Q: What does DFT-PBEsol give for TlUF6 (space group R-3)?
A: The largest local magnetic moment (spin contribution) is 1.067 μB.

Task: estimate the DFT-HSE06 result for Mg2Mn3S2Te3 (space group R3m).
Answer: largest local magnetic moment (spin contribution) 4.564 μB